Task: estimate the GAM result for CdSrBaCl6 [Imm2, no. 44].
Answer: mean electron mass 0.68 m_e

Q: What does DFT-HSE06 give for AuBa2N [R-3m, no. 166] (remark: doubtful)?
A: The mean electron mass is 0.27 m_e.

Q: What does HSE06+D3(BJ) give for Ga2In2SeS2Te [Cm, no. 8]?
A: The mean electron mass is 0.17 m_e.

Task: estimate the HSEsol result for Co2P2SeS [P2_1, no. 4] (remark: doubtful).
Answer: mean electron mass 1.98 m_e

Task: estimate the DFT-PBEsol result for BiSbO4 [Cmc2_1, no. 36].
Answer: mean electron mass 1.33 m_e

Task: estimate the DFT-PBEsol result for Cd2CuInS4 [I-42m] (remark: doubtful: the gap is so narrow that the bands may be inverted).
Answer: mean electron mass 0.05 m_e

Q: What does DFT-PBEsol give for TaLa2NaS2O4 [P1, no. 1]?
A: The mean electron mass is 1.32 m_e.

Q: What does OFR2 give for TaLaCaSrO6 [Cm, no. 8]?
A: The mean electron mass is 0.87 m_e.

Task: estimate the DFT-r2SCAN result for Cs2Sn2Te5S [P1].
Answer: mean electron mass 0.69 m_e

Q: What does HISS give for AgCuBi2S2Te2 [C2]?
A: The mean electron mass is 0.42 m_e.

Task: estimate the DFT-PBEsol result for GaLuCsF7 [Amm2, no. 38].
Answer: mean electron mass 0.60 m_e

Q: What does DFT-PBEsol give for Zn3MgSeSTe2 [Pm, no. 6]?
A: The mean electron mass is 0.12 m_e.